Calculated properties

Within GGA-PBEsol, Ti substituting for Si at the coincidence interface of C54 TiSi2(001) with Ru(0001) (one antisite atom per 0.79 nm², matched at 1:3 surface cells, rotated by 29.9°, Ru strained by 2% and 1.4%, with a the shortest axis and c the longest) (remark: the same calculation in r2SCAN missed its lab check; an idealized interface, with no sites tried inside the Ru; the conductor would break within itself first) is found to have a negative of the Rice–Wang embrittling potency for an antisite atom on the TiSi<sub>2</sub> fracture surface of -0.71 eV.
The etch step (*N)3Si(NH2) + HF(g) + HF(g) → (*N)2SiF(NH2) + *NH + HF(g) (HF breaking the Si-N back bond, with a second HF as the proton's relay) on β-Si<sub>3</sub>N<sub>4</sub>(10-10) with a mixed termination of 4.5 NH<sub>2</sub> nm⁻² and 4.5 NH nm⁻² (1.32 nm² supercell) was studied in r²SCAN+rVV10 (remark: this method missed its lab check on barriers; a higher saddle may lie on the way; a lower adsorbed state, with the proton already passed, may exist; a lower path may exist; a proton is already shared or passed in the adsorbed state; the saddle covers only a later part of the step), where its activation barrier relative to the adsorbed reactants equals 2.02 eV.
A V<sub>O</sub>-Sn<sub>Ga</sub> pair in InGaZnO<sub>4</sub> (IGZO) (No. 10) (row-ordered Ga/Zn, charge state +1, at the O site coordinated by 2 Ga (1.88–2.15 Å) and 2 Zn (1.97 Å)) was studied in r²SCAN (remark: such values missed their lab check), where its O 1s binding energy shift relative to defect-free bulk in the initial-state approximation (single atom 2.3 Å from the defect centre) equals 0.75 eV, its O 1s binding energy shift relative to defect-free bulk in the initial-state approximation (single atom 2.5 Å from the defect centre) equals 0.34 eV, its average change in oxygen 1s binding energy from its perfect-crystal value for 2 atoms 2.6 Å from the defect center (initial-state approximation) equals 0.41 eV, its average change in oxygen 1s binding energy from its perfect-crystal value for 2 atoms 3.0 Å from the defect center (initial-state approximation) equals 0.86 eV, its average change in oxygen 1s binding energy from its perfect-crystal value for 2 atoms 3.2 Å from the defect center (initial-state approximation) equals 0.40 eV and its average change in oxygen 1s binding energy from its perfect-crystal value for 2 atoms 3.4 Å from the defect center (initial-state approximation) equals 0.38 eV.
[NbOF<sub>5</sub>]²⁻(aq) (octahedral coordination, spin singlet) was studied in B3LYP-D4/C-PCM with no outer waters, where its highest vibrational wavenumber in the harmonic approximation equals 878 cm⁻¹.
the CH<sub>2</sub>C(O)CHNC/Cu(111) adsorption system was studied in rev-vdW-DF2, where its shortest C–Cu bond length between adsorbate and surface equals 1.91 Å, its shortest O–Cu bond length between adsorbate and surface equals 2.03 Å, its longest C–N bond in the adsorbed species equals 1.35 Å, its longest C–H bond in the adsorbed species equals 1.10 Å, its maximum C–C bond distance in the adsorbate equals 1.45 Å and its d(C–O) in the adsorbate equals 1.33 Å.
rutile TiO<sub>2</sub> with 2 Ti replaced by Nd and 1 oxygen vacancy in a supercell of 16 formula units (lowest-energy configuration found, relaxed to zero stress, space group P1, parent rutile axes with a ≤ b) was studied in LDA (remark: not checked against measurements; the rutile cell is partly reconstructed; the rutile cell can't hold a distortion that may lower it; undoped rutile TiO2 comes out much too soft; includes local shifts around the defects), where its mean Ti polar displacement ⟨u<sub>a</sub>⟩ equals 0.047 Å, its average polar displacement of Ti along b equals 0.040 Å and its mean Ti polar displacement ⟨u<sub>c</sub>⟩ equals 0.020 Å.
C on O's site in monoclinic HfO2 (P21/c) (charge +1, spin 1/2, on the O site with 3 Hf at a mean 2.08 Å, about C1 symmetry, nucleus: Hf with 6 O at 2.07 to 2.25 Å and 1 C at 2.20 Å, 2.2 Å from the atom with the most spin) was studied in PBEsol on HSE06 geometries (remark: the isotropic part lacks core polarization), where its ¹⁷⁷Hf isotropic hyperfine parameter a<sub>iso</sub> equals -11.9 MHz and its dipolar ¹⁷⁷Hf hyperfine coupling constant T (A∥ = a<sub>iso</sub> + 2T) equals 1.78 MHz.
the gas-phase dissociative ionization e⁻ + MgH(OH) → Mg(OH) + H⁺ + 2 e⁻ was studied in PBE0-D3(BJ)//ωB97X-D3(BJ) (remark: not checked against measurements), where its 0 K thermochemical limit for the reaction equals 16.42 eV.
The etch step (*Ge)2(*SiH)SiH + H(g) → (*Ge)2SiH2 + *SiH• (H• breaking the Si-Si dimer bond; Ge in place of two of the site's Si neighbours) on Si(100)-(2×1), with one H on each dimer atom (1.18 nm² cell) was studied in HSE06-D3(BJ)//r²SCAN+rVV10 (remark: not checked against measurements), where its energy of the product relative to the separated reactants equals -1.25 eV.
the gas-phase dissociative ionization e⁻ + Ru(acac)2(CO)2 → Ru(acac)2(CO) + CO⁺ + 2 e⁻ (acac: acetylacetonato) was studied in PBE0-D3(BJ)//ωB97X-D3(BJ) (remark: not checked against measurements), where its 0 K thermochemical limit for the reaction equals 15.74 eV.
A free-standing 0.72 nm thick (100) film of NiAl (nickel monoaluminide) (No. 221) (conduction along [010] at 300 K, ordered array of 6.1 hydrogen adatoms per nm² on the upper face of 5 atomic layers ending in aluminum on both sides) was studied in r²SCAN (remark: not checked against measurements), where its G<sub>ball</sub>/W (ΔE<sub>F</sub> = -0.2 eV) equals 7.17 G₀/nm, its G<sub>ball</sub>/W (ΔE<sub>F</sub> = -0.1 eV) equals 7.03 G₀/nm, its G<sub>ball</sub>/W (ΔE<sub>F</sub> = +0.1 eV) equals 7.87 G₀/nm and its G<sub>ball</sub>/W (ΔE<sub>F</sub> = +0.2 eV) equals 7.87 G₀/nm.
Within r²SCAN, zb-AlN:Sc with Sc on 12.5% of cation sites (zero pressure, one Al<sub>42</sub>Sc<sub>6</sub>N<sub>48</sub> SQS) (remark: the same calculation in HSE06 missed its lab check) is found to have a calculated energy band gap (counting any defect levels) of 3.75 eV.
Within a collision-limit estimate on CCSD(T)//PBE0-D3(BJ), the gas-phase reaction B(OiPr)3 → B(OiPr)2 + OiPr (remark: not checked against measurements) is found to have a log10 of the upper limit to the high-pressure-limit rate constant (s⁻¹) at 200 °C of -42.2, a log10 of the upper limit to the high-pressure-limit rate constant (s⁻¹) at 300 °C of -31.1 and a log10 of the upper limit to the high-pressure-limit rate constant (s⁻¹) at 400 °C of -23.3.
gaseous MoClBr3⁺ (doublet, cation of: tribromochloromolybdenum) was studied in ωB97X-D3(BJ), where its energy of zero-point vibrations equals 0.123 eV, its lowest harmonic frequency equals 25 cm⁻¹ and its highest normal-mode frequency (harmonic) equals 504 cm⁻¹.
BH<sub>2</sub>* dissociation to BH* + H* at the (0001) surface of ruthenium was studied in rev-vdW-DF2 (remark: not checked against measurements), where its reaction energy with each species adsorbed separately equals -0.04 eV.
SiF<sub>3</sub>Br → SiF<sub>3</sub> + Br (gas phase) was studied in ωB97M-V//ωB97X-D3(BJ) (remark: not checked against measurements), where its BDE(0 K) equals 4.25 eV.
WF6 adsorbed on a full inhibitor layer of acetic acid (bound by AcOH + OH* → C2H3O2* + H2O; 3.4 per nm²), less one molecule per cell, on a-SiO<sub>2</sub> with a surface OH coverage of 4.1 per nm² (1.45 nm² surface unit cell) was studied in optB88-vdW//r²SCAN+rVV10 (remark: not checked against measurements; one patch of a glass that a learned potential made; the slab has a lower form), where its molecular E<sub>ads</sub>, negative for exothermic adsorption equals -0.52 eV.
Within LDA, a rock-salt MgO supercell with 2 of its 16 Mg atoms replaced by Be (lowest arrangement found, stress-free, space group Cc, pseudocubic axes a ≤ b ≤ c) (remark: not checked against measurements) is found to have an a of 4.122 Å, a unit-cell dimension b of 4.133 Å, a length of lattice vector c of 4.163 Å, a V/Z of 17.74 Å³ and a largest cell-angle deviation Δθ<sub>max</sub> from 90° of 0.4 °.
the gas-phase reaction Ru(PhEt)(dmbd) → Ru(PhEt) + dmbd (PhEt: ethylbenzene, dmbd: 2,3-dimethylbutadiene) was studied in r²SCAN-D4//PBE0-D3(BJ) (remark: not checked against measurements), where its BDE at 298 K equals 367.0 kJ/mol.
Heusler InCu<sub>2</sub>Lu (No. 225) was studied in RPBE (remark: not checked against measurements), where its electron-phonon coupling constant λ equals 0.329, its transport lambda from the Eliashberg transport spectral function, 2∫α²_trF(ω)/ω dω equals 0.349 and its logarithmically averaged phonon energy ħω_log equals 9.96 meV.
A V<sub>O</sub>-Al<sub>Ti</sub> pair in anatase titanium dioxide (lowest-energy configuration for each charge state) was studied in r²SCAN (remark: not checked against measurements), where its trace of the relaxation volume tensor for q = +1, E<sub>F</sub> at the VBM equals 3.6 Å³, its V<sub>rel</sub> (q = +1, E<sub>F</sub> = CBM) equals 3.0 Å³, its formation energy shift per percent of tensile biaxial (001) strain, q = +1, at E<sub>F</sub> = E<sub>V</sub> equals 15 meV/%, its lowest slope of formation energy vs. tensile strain among defect orientations, uniaxial stress along [100], charge +1, Fermi level at the valence band maximum equals -59 meV/% and its max ∂E<sub>form</sub>/∂ε for [100] uniaxial stress, tension positive, maximum taken over orientations, charge state q = +1, ε<sub>F</sub> = VBM equals 72 meV/%.
an isolated pair of neutral Au and Pb atoms (lowest electronic state found, relative to the separate atoms) was studied in scalar-relativistic Hartree-Fock (remark: not checked against measurements; lacks spin-orbit coupling, which matters here), where its interatomic potential at 2 Å equals 4.509 eV, its interatomic potential at 2.2 Å equals 1.005 eV and its interatomic potential at 2.4 Å equals -0.391 eV.
W(CO)<sub>6</sub> on 2×1-reconstructed Si<sub>0.5</sub>Ge<sub>0.5</sub>(100) with both atoms of each dimer capped by one H (molecularly adsorbed at 0.82 per nm²) was studied in rev-vdW-DF2//r²SCAN+rVV10 (remark: not checked against measurements; one random arrangement of the alloy), where its adsorbate binding energy E<sub>b</sub> (more negative = stronger binding) equals -0.37 eV.
The reaction HfCp(NMe2)3 → Hf(C5H5)(NMe2)2* + NMe2* (HfCp(NMe2)3 = (cyclopentadienyl)tris(dimethylamido)hafnium) at a full inhibitor layer of HCOOH (bound by HCOOH → CHO2* + ½ H2; 7.4 per nm²) on clean tungsten (110) surface (surface cell area 1.48 nm², p = 10 Pa) was studied in transition-state theory on optB88-vdW//r²SCAN+rVV10 (remark: not checked against measurements; from a constrained structure, not a true saddle; the final products' energy is unknown; the inhibitors move aside, over an unknown barrier; with estimated vibrations), where its lg(r<sub>net</sub> / s⁻¹) per site, competing pathways excluded, T = 150 °C equals -52.5, its lg(r<sub>net</sub> / s⁻¹) per site, competing pathways excluded, T = 250 °C equals -43.8 and its lg(r<sub>net</sub> / s⁻¹) per site, competing pathways excluded, T = 350 °C equals -37.9.
Sn-substituted ZrO<sub>2</sub> with the tetragonal P42/nmc structure and an Sn cation fraction of 25% (zero pressure, one Zr<sub>24</sub>Sn<sub>8</sub>O<sub>64</sub> SQS) was studied in HSE06 on r²SCAN+rVV10 geometries (remark: the same calculation in r2SCAN+rVV10 missed its lab check; the tetragonal cell is distorted, and is tetragonal only on average), where its energy relative to the polar o-phase (Pca2_1) equals 11.8 meV per formula unit.
MoF<sub>6</sub> + AlH(CH<sub>3</sub>)<sub>2</sub> → MoHF<sub>5</sub> + Al(CH<sub>3</sub>)<sub>2</sub>F (gas-phase ligand exchange) was studied in ωB97M-V//ωB97X-D3(BJ) (remark: not checked against measurements), where its singlet TS enthalpy at 298 K with respect to the isolated reactants (step 2 of 2) equals -119.5 kJ/mol.
the gas-phase reaction [NbCl5]2 → 2 NbCl5 was studied in r²SCAN-D4//PBE0-D3(BJ) (remark: not checked against measurements), where its enthalpy of dissociation at 298 K equals 43.2 kJ/mol.
Within LDA, tetragonal P42/nmc Hf<sub>0.5</sub>Zr<sub>0.5</sub>O<sub>2</sub> with Al substituting 12.5% of the cation sites and F substituting 6.25% of the anion sites (zero pressure, one Hf<sub>14</sub>Zr<sub>14</sub>Al<sub>4</sub>O<sub>60</sub>F<sub>4</sub> SQS) (remark: the same calculation in r2SCAN+rVV10 missed its lab check; the tetragonal cell is distorted, and is tetragonal only on average) is found to have a mean strain-clamped static permittivity, electronic plus ionic of 32.1, a lowest principal clamped static permittivity ε^S of 19.1, an intermediate principal static dielectric constant at constant strain of 36.9 and a largest principal static ε<sub>r</sub> at constant strain of 40.4.
Within ωB97M-V//ωB97X-D3(BJ), SnH<sub>2</sub>(CF<sub>3</sub>) → SnH(CF<sub>3</sub>) + H (gas phase) (remark: not checked against measurements) is found to have a BDE(0 K) of 1.90 eV.
gaseous Zr(NMe2)2(OH) (name: bis(dimethylamido)(hydroxo)zirconium) was studied in ωB97X-D3(BJ), where its Hirshfeld charge on Zr equals 0.54 e, its Hirshfeld charge on each NMe2 ligand equals -0.16 e, its sum of Hirshfeld atomic charges over the OH ligand equals -0.24 e, its spin population (Hirshfeld) of the zirconium atom equals 0.95, its spin population per NMe2 group (Hirshfeld) equals 0.02 and its sum of Hirshfeld spin populations on O and H of the hydroxo ligand equals 0.01.
Ga in place of one Al atom 4.0 Å below the Al-terminated Al3Ta(110) surface was studied in rev-vdW-DF2 (remark: this method missed its lab check on pure metals), where its E<sub>form</sub>(Ga_Al) with respect to GaH<sub>3</sub>(g) − 3/2 H<sub>2</sub>(g) and solid Al equals -1.44 eV.
tmm adsorbed on N-terminated ε-TaN(10-11) (tmm: trimethylenemethane) was studied in rev-vdW-DF2, where its shortest C–Ta bond length between adsorbate and surface equals 2.34 Å and its maximum C–C bond distance in the adsorbate equals 1.46 Å.